{"formula": "niobium telluride (NbTe3)", "sg": "P2_1/m, No. 11", "xc": "r²SCAN+rVV10", "states at the Fermi level [per eV per atom]": 0.22}